Calculated properties

At the DFT (r2SCAN) level, the (100) surface of SrZnAsF (P4/nmm) (6.1 Å film) shows a surface energy of 0.82 J/m².
At the HISS level, a neutral barium vacancy (10-fold site) in NaBa2Ni3O6 (sodium barium nickel oxide) (Fmmm) (supercell of 24 atoms) (remark: doubtful) shows a calculated widest gap near the Fermi level of 2.849 eV.
According to DFT (r2SCAN), the V-Sn compound V5Sn (Cmmm) has a density of 7.133 g/cm³, a mean distance to the nearest neighbour of 2.554 Å, a lattice constant a of 4.349 Å, a lattice constant b of 12.49 Å, a lattice constant c of 3.201 Å and a mean distance from V to its 8 nearest neighbours of 2.649 Å.
At the r2SCAN+SOC level, the (10-10) surface plane of Au-Cu-Sn compound Au5CuSn6 (P-31m) (12.9 Å thick film) shows a work function of 4.50 eV.
According to DFT (r2SCAN), tin incorporated on the silicon sublattice in Pd2CaGeSi (I4mm) (1 out of 5) has a substitution energy of 0.49 eV.
According to r2SCAN+D3(BJ), gold incorporated on the zinc sublattice in V-Ir-Zn compound V2Ir3Zn (P4/mmm) (1 out of 4) has a substitution energy of 1.46 eV.
At the DFT (LDA) level, a neutral nitrogen vacancy (next to 4 In) in Al2In4N5As (Cm) (36 atoms per supercell, pure elements as reference) (remark: doubtful: it includes the strain energy of another functional's geometry) shows a formation energy of 2.15 eV.
According to BEEF-vdW, the (100) surface plane of LaRuCoB2 (lanthanum ruthenium cobalt boride) (I-4m2) (5.6 Å thick film) has a work function of 4.17 eV.